Simulation summary

crystal & space group & theory & theoretical G₀W₀ quasiparticle band gap [eV] \\
\hline
Cd5F12H2 & C2/m, No. 12 & G0W0 from r2SCAN & 6.82 \\